Calculated properties

Formula, Symmetry, Method, Formation energy [eV/atom]
monoclinic C10H4Cl2N4Te4, "P21/c, monoclinic", rVV10, 0.13